| crystal | symmetry | case | functional | remark | result | experiment |
|---|---|---|---|---|---|---|
| monoclinic Cs₃KRb₂Au₃F₃ | Cm | - | r2SCAN | - | static k value 10 | - |
| BaRhAsO6 | P312 | - | r2SCAN | - | net magnetization 0.2 μB/atom | - |
| monoclinic CsI₂ | C2/m | - | r2SCAN | without LO-TO splitting | highest-frequency Γ mode without LO–TO splitting 155 cm⁻¹ | - |
| hexagonal CSi₃ | P-6m2 | +1.5% (0001) biaxial strain | r2SCAN | - | calculated bandgap energy 0.0 eV | - |
| trigonal Hg₂SeTe | P3m1 | - | r2SCAN | - | lowest optical phonon frequency at Γ (imaginary shown as negative) 14.81 cm⁻¹ | - |
| monoclinic CsGaTe₂ | C2 | - | HSE06 | - | calculated bandgap energy 2.4 eV | - |
| hexagonal ScAgO₂ | P6₃/mmc | at 4 GPa | HSE06 | - | calculated minimum direct band gap 4.204 eV | - |
| tetragonal YNbSn | P4/nmm | - | rev-vdW-DF2 | - | heat of formation -0.5 eV atom⁻¹ | - |
| tetragonal Er₂BiN₂ | I4/mmm | - | SevenNet-l3i5 (machine-learned potential) | - | volume 18 Å³/atom | - |
| monoclinic Cs₃RbLi₂P₂ | Pm | [100] axis strained by +3%, remaining dimensions unchanged | PET-OMAD-S (machine-learned potential) | - | strain energy per atom 2.246 meV/atom; uniaxial stress (tension positive) 0.679 GPa | - |
| tetragonal CaLu₂Au₃ | P4/mmm | - | PBEsol | - | heat of formation -0.8 eV atom⁻¹ | - |
| CuPt | Pmma | - | MACE-MPA-0 (machine-learned potential) | - | volume 14 Å³/atom | - |
| tetragonal Ca₂SrZr₂O₇ | I4/mmm | - | PBEsol | - | m_e* 0.51 m_0 | - |
| rhombohedral CdHg₂Zn₂S₅ | R3m | - | BLYP | doubtful: it includes the strain energy of another functional's geometry | heat of formation -0.4 eV atom⁻¹ | - |
| monoclinic Sr₂MnO₃ | C2/m | - | PBEsol | - | volume 14 Å³/atom | - |
| rhombohedral Ga₄NP₂As | R3m | at 6 GPa | CHGNet 0.3.0 (machine-learned potential) | - | volume 18 Å³/atom | - |
| BaSr2CaTe4 | P2/m | - | r2SCAN | doubtful | m_e* 0.37 m_0 | - |
| tetragonal Pd₈TeS | P-4 | - | r2SCAN | - | crystallographic density D_x 10.47 g/cm3; mean distance to the closest neighbouring atom 2.429 Å; cell length a 5.293 Å; lattice parameter c 5.721 Å; average distance from S to its 8 nearest neighbors 2.416 Å; average distance from Te to its 8 nearest neighbors 2.593 Å | - |
| CsAgO2 | Pmmm | - | N12 | - | m_e* 0.94 m_0 | - |
| FrCsAgScCl6 | F-43m | - | PET-MAD-S 1.6 (machine-learned potential) | - | longitudinal sound velocity v_l (polycrystalline) 3.433 km s⁻¹; isotropic aggregate V_S 1.894 km s⁻¹; Debye temperature from elastic constants 204.9 K | - |
| Zn2HgSe2Te | Cm | - | HSE06 | - | volume 27 Å³/atom | - |
| SrCuIrGe2 | I-4m2 | - | HSE06 | - | heat of formation -0.5 eV atom⁻¹ | - |
| CsKRbIrH6 | F-43m | - | r2SCAN | - | maximum phonon frequency at Γ (simulation cell) 2070 cm⁻¹ | - |
| rhombohedral CoNi₃ | R-3m | (0001) in-plane biaxial strain of +2.4%, no out-of-plane cell relaxation | MS-PBEl | - | net magnetization 1.0 μB/atom | unstrained Co0.25Ni0.75 (alloy, fcc, Fm-3m): saturation moment per atom 0.876 μB (298 K) |
| Hf2Ti2O | P4/mmm | on the lattice of Hf2Zr2O | r2SCAN | without LO-TO splitting | highest-frequency Γ mode without LO–TO splitting 407 cm⁻¹ | - |
| tetragonal Cs₂MoF₅ | P4/mmm | - | HSE06 | not the ground state | calculated bandgap energy 3.3 eV | - |
| cubic WNi₃ | Pm-3m | - | PBEsol | without LO-TO splitting | highest-frequency Γ mode without LO–TO splitting 238 cm⁻¹ | - |
| triclinic AgSnI₃ | P1 | - | PBEsol | without LO-TO splitting | highest-frequency Γ mode without LO–TO splitting 123 cm⁻¹ | - |
| BaInGa3 | I-4m2 | - | AM05 | - | heat of formation -0.4 eV atom⁻¹ | - |
| trigonal RbHgInF₆ | P312 | cell parameters taken from RbHgScF₆ | r2SCAN | - | lowest optical phonon frequency at Γ (imaginary shown as negative) 34.32 cm⁻¹; average electronic part of the relative permittivity 2.140; long-wavelength refractive index n_∞ averaged over polarisation directions 1.463; linear birefringence (e-ray index minus o-ray index) -0.090 | - |
| AlCoMoNi | Pmmm | - | LDA | - | net magnetization 0.2 μB/atom | - |
| CdPbSSe | P3m1 | - | LDA | without LO-TO splitting | highest-frequency Γ mode without LO–TO splitting 289 cm⁻¹ | - |